Calculated properties

Compound & Space group & Case & Theory & Result & experimental value \\
\hline
Pu$_2$Cu$_{17}$ & R-3m & - & r2SCAN, from the optical spectrum & plasma energy of the free electrons 3.41 eV & - \\
Nd$_5$Mg$_2$ & C2/c & - & r2SCAN+rVV10 & density 5.81 g/cm³; energy above competing phases 37 meV/atom; states at Fermi level 1.13 per eV per atom & - \\
Rb$_2$AlF$_5$ & P4/mmm & - & r2SCAN, without spin-orbit coupling, over all directions & electron effective mass 0.64 m_e & - \\
In3AlP4 & P-43m & temperature: 900, bands: hse06, doping: 19 & Boltzmann transport at a constant relaxation time (r2SCAN's bands fitted to HSE06's, with spin-orbit coupling) & Seebeck coefficient with 10¹⁹ electrons per cm³ at 900 K from the bands alone -260 μV/K; conductivity mass with 10¹⁹ electrons per cm³ at 900 K 0.25 mₑ; complexity factor with 10¹⁹ electrons per cm³ at 900 K 1.0; peak power factor with electrons at 900 K for 10 fs 88.3 μW/(cm K²); peak power factor with electrons at 900 K for 10 fs along the best axis 88.3 μW/(cm K²); ratio of the best axis's peak power factor with electrons at 900 K to the worst axis's at that doping 1.0 & - \\
CsTeF$_5$ & Pnma & - & r2SCAN+rVV10 & density 4.47 g/cm³; energy above competing phases -48 meV/atom; cohesive energy 3.73 eV/atom & density = 4.12 g/cm³ (orthorhombic, single crystal, measured density) \\
Cu$_2$TiTe$_3$ & C2/m & - & r2SCAN+rVV10 & transmittance of daylight through a film 10 nm thick 31 %; plasmonic quality −ε1/ε2 at 633 nm 0.00; reflectance at 633 nm 43 %; contrast of the reflectance between polarisations at 633 nm 2 points & - \\
Ta$_8$Ir & R-3 & spin-orbit: if heavy & Ziman's formula (on r2SCAN's electron-phonon coupling, with PBEsol's spin-orbit correction) & rise of the phonon-limited resistivity with temperature at 300 K in r2SCAN, with any correction for spin-orbit coupling 0.355 % per K & - \\
Co9Ge4H2 & Fmm2 & - & r2SCAN & magnetic moment 0.00 μB/atom & - \\